Computed values

Crystal & Symmetry & System & Functional & Remark & VBM depth below vacuum [eV] \\
\hline
ZnMoN2 & P63mc & (11-20) surface, 5.8 Å film & HSEsol & - & 4.02 \\
WMo$_4$S$_4$Se$_6$ & Cm, #8 & nanosheet, 1 layer & r2SCAN+D3(BJ) & doubtful & 5.86 \\
CeTeCl & - & (001) film, about 8 Å thick, with S for the outermost Te & HSE06 hybrid DFT & - & 6.24 \\
Rb$_2$GeClBr$_3$ & Immm, #71 & (100) surface, 7.8 Å film & DFT (PBEsol) & - & 4.61 \\
Sc2Zn2O5 & P-3m1 & (10-10) surface, 8.3 Å film & HSE06 hybrid DFT & - & 6.72 \\
CoSb$_2$O$_3$Br$_2$ & - & F$_\text{O}$ defect (site 2 of 2) in a sheet, 1 in 12 & HSE06 hybrid DFT & not the ground state & 4.32 \\
SrLaAgSTe2 & Cmcm & (010) surface, 21.6 Å film & HISS & - & 4.43 \\
N$_2$S$_3$Cl$_2$ & P2$_1$, #4 & nanosheet, 2 layers & rVV10 & doubtful & 5.79 \\
AuAlClBr$_3$ & - & nanosheet & DFT-LDA & doubtful & 6.87 \\
HfSeH$_2$ & R$\bar{3}$m, #166 & nanosheet, 1 layer & rev-vdW-DF2 & - & 5.71 \\
ScGaAl$_2$O$_6$ & P$\bar{3}$m1, #164 & (10$\bar{1}$0) surface, 10.9 Å film & r2SCAN+rVV10 & - & 6.26 \\
Ba$_7$Sb$_4$O & C2/m, #12 & (001) surface, 9.7 Å film & HLE16 & - & 3.18 \\
InGa$_3$Al$_2$As$_6$ & C2, #5 & (100) surface, 18.2 Å film & r2SCAN+D3(BJ)-ATM & - & 5.31 \\
FrLi$_2$As & - & (010) slab, about 14 Å thick (on the ordered crystal's own axes), with Na for the outermost Li & HSE06 hybrid DFT & - & 2.10 \\
Al$_2$SiTe & I$\bar{4}$2d, #122 & (110) surface, 6.3 Å film & HISS & - & 5.56 \\
Sn$_2$HgS$_3$ & I4/mmm, #139 & (100) surface, 7.9 Å film & DFT (PBEsol) & - & 4.73 \\
NaAcPb2S4 & I4/mmm & (100) surface, 8.9 Å film & DFT (PBEsol) & - & 4.37 \\
InSbSSe$_2$ & - & nanosheet & DFT-LDA & doubtful & 5.57 \\
Sr$_2$PtH$_6$ & Cmce, #64 & (110) surface, 7.7 Å film & r2SCAN meta-GGA & - & 4.05 \\
Sn$_3$S$_4$Se$_2$ & C2/m, #12 & nanosheet, 1 layer & r2SCAN+D3(BJ) & - & 6.51 \\
InVO$_4$-V & - & (001) surface, 4.9 Å film & DFT (PBEsol) & - & 8.08 \\
Ga2Al3AsSb4 & Cm & (010) surface, 6.4 Å film & rMS-RPBEl & - & 4.91 \\
LaCN$_2$F & - & (110) slab, about 13 Å thick (on the ordered crystal's own axes), with Cl for the outermost F & r2SCAN meta-GGA & - & 6.44 \\
RbSnInCl6 & P312 & (11-20) surface, 3.5 Å film & r2SCAN meta-GGA & - & 7.06 \\
BaSrCrO$_4$ & P2$_1$/m, #11 & (010) surface, 11.5 Å film & HISS & - & 5.71 \\
YAsS & Pnma, #62 & (010) surface, 7.5 Å film & HSE06 hybrid DFT & - & 5.17 \\
Cs$_2$TiF$_6$ & Fm$\bar{3}$m, #225 & (110) surface, 12.7 Å film & r2SCAN meta-GGA & - & 8.66 \\
CaHfV2O8 & I-4m2 & (100) surface, 3.5 Å film & HSE06 hybrid DFT & - & 8.19 \\
AuCoF6 & - & Ni substituting for Co in a sheet, 1 in 4 & r2SCAN meta-GGA & - & 8.73 \\
BaCaC2O6 & P21/m & (010) surface, 10.4 Å film & HISS & - & 7.96 \\
In$_3$GaSe$_3$S & - & V$_\text{Se}$ (q = 0) defect (site 3 of 3) in a sheet, 32-atom cell & HSE06 hybrid DFT & doubtful & 5.95 \\
Sr$_2$CuO$_2$Br & R$\bar{3}$m, #166 & (11$\bar{2}$0) surface, 4.0 Å film & r2SCAN+SOC & - & 3.33 \\